First-principles data

| Compound | System | Method | Remark | Isotropic 11B hyperfine splitting constant of the atom bearing the most spin density, in the 0 charge state [MHz] |
|---|---|---|---|---|
| boron in place of carbon close to where SiO2 meets the polar surfaces of the 4H polytype of SiC | 1.3 Å deep in 4H-SiC from interface 1, SiO2 on the (0001) Si face, 4-fold Si-coordinated site | HSE06 | one site in one model; this method missed its lab check | 6.3 |